{"formula": "Ag2CdSnO4", "sg": "C2/m, monoclinic", "xc": "TASK", "calculated TASK lowest direct band gap minus fundamental band gap [eV]": 0.33}
{"formula": "InAsSe3", "sg": "R3m, rhombohedral", "xc": "TASK", "calculated TASK lowest direct band gap minus fundamental band gap [eV]": 0.23}
{"formula": "InSiSe3", "sg": "P-31m, trigonal", "xc": "TASK", "calculated TASK lowest direct band gap minus fundamental band gap [eV]": 0.44}
{"formula": "WMoS4", "sg": "P-6m2", "xc": "TASK", "calculated TASK lowest direct band gap minus fundamental band gap [eV]": 0.35}
{"formula": "Mg3Se2S", "sg": "P6_3/mmc, hexagonal", "xc": "TASK", "calculated TASK lowest direct band gap minus fundamental band gap [eV]": 0.72}
{"formula": "Rb2Sn2O3", "sg": "Pnma, orthorhombic", "xc": "TASK", "calculated TASK lowest direct band gap minus fundamental band gap [eV]": 0.06}
{"formula": "Cd2Zn3InGa4As5S5", "sg": "Pm, monoclinic", "xc": "TASK", "calculated TASK lowest direct band gap minus fundamental band gap [eV]": 0.00}
{"formula": "AgAuIn2S4", "sg": "I-4, tetragonal", "xc": "TASK", "calculated TASK lowest direct band gap minus fundamental band gap [eV]": 0.00}
{"formula": "Be4P2S", "sg": "I-4m2", "xc": "TASK", "calculated TASK lowest direct band gap minus fundamental band gap [eV]": 0.51}
{"formula": "Li2TiO2", "sg": "R3m, rhombohedral", "xc": "TASK", "calculated TASK lowest direct band gap minus fundamental band gap [eV]": 0.46}
{"formula": "Sr3AgHBrF3", "sg": "Pmmn, orthorhombic", "xc": "TASK", "calculated TASK lowest direct band gap minus fundamental band gap [eV]": 0.44}
{"formula": "CdGaAsS", "sg": "Pmm2, orthorhombic", "xc": "TASK", "calculated TASK lowest direct band gap minus fundamental band gap [eV]": 0.00}
{"formula": "Be2BO2(BO3)", "sg": "Ima2", "xc": "TASK", "calculated TASK lowest direct band gap minus fundamental band gap [eV]": 0.22}
{"formula": "InAsS4", "sg": "I-4", "xc": "TASK", "calculated TASK lowest direct band gap minus fundamental band gap [eV]": 0.38}
{"formula": "BaZnOS", "sg": "P6_3mc, hexagonal", "xc": "TASK", "calculated TASK lowest direct band gap minus fundamental band gap [eV]": 0.00}
{"formula": "Si", "sg": "Imma, orthorhombic", "xc": "TASK", "calculated TASK lowest direct band gap minus fundamental band gap [eV]": 0.00}